DFT results

| compound | theory | shortest N–Cu bond length between adsorbate and surface [Å] | C–N bond length in the adsorbate [Å] |
|---|---|---|---|
| HN(CH3)2 adsorbed on the Cu(111) surface | rev-vdW-DF2 | 2.15 | 1.48 |